Computed values

1. MnTiIrO6 in Cmm2: r2SCAN+U E_f -2.0 eV/atom
2. Ti2SiN4 in R-3: r²SCAN E_f -1.4 eV/atom
3. V6C5 in Cmmm, spin-unpolarized: r²SCAN E_f -0.5 eV/atom
4. NaFeCuAsTe in P3m1: r²SCAN E_f -0.3 eV/atom
5. MgHf3Mo in P3: r²SCAN E_f 0.0 eV/atom
6. AlTiN in R3m: r²SCAN E_f -1.3 eV/atom
7. YRuVO6 in P2/c: r²SCAN E_f -2.5 eV/atom
8. CoGeS4 in P1: r2SCAN+rVV10 E_f -0.4 eV/atom
9. CaLuAgTe3 in Pnma: r2SCAN+rVV10 E_f -1.3 eV/atom
10. MgNi4CrO7 in C2/m: HSE06 E_f -1.7 eV/atom
11. NiPd in P4/nmm: r²SCAN E_f 0.0 eV/atom
12. TiTa2Fe2GeC3 in P4/mmm: r²SCAN E_f -0.5 eV/atom
13. Zn2ZrGeN4 in Pc: r²SCAN E_f -0.7 eV/atom
14. YTa3N6 in P212121: r²SCAN E_f -1.4 eV/atom
15. CuZn9O10 in P1: r2SCAN+U+rVV10 E_f -1.6 eV/atom
16. HfMo2Mn in Fm-3m: r²SCAN E_f 0.2 eV/atom
17. NiAu4S3 in C2/m: r²SCAN E_f -0.1 eV/atom
18. Cs2HgS in Fm-3m: r2SCAN+rVV10 E_f -0.9 eV/atom
19. Ir3Cu5 in R-3m: r²SCAN E_f 0.1 eV/atom
20. CuHg3AlO5 in P21/c: r2SCAN+rVV10 E_f -1.1 eV/atom
21. bismuth orthophosphate in C2/c: r²SCAN E_f -1.6 eV/atom; vs experiment: BiPO4 (monoclinic, P21/c): formation enthalpy = -1173 kJ/mol
22. Li2MgCl4 in Imma: r2SCAN0 E_f -2.2 eV/atom
23. Ca2Bi2(PO4)3Cl in Cm: r²SCAN E_f -2.5 eV/atom
24. LaBi3O6 in Cm: r2SCAN+rVV10 E_f -2.0 eV/atom